| Formula | Symmetry | Functional | Remark | Energy of mixing from LiAg and CaAg in the Pm-3m structure [meV/atom] |
|---|---|---|---|---|
| trigonal Ag3 Ca2 Li1 | P3̄m1, No. 164 | DFT (LDA) | doubtful: the cell and its end members may not have kept one structure | 69.08 |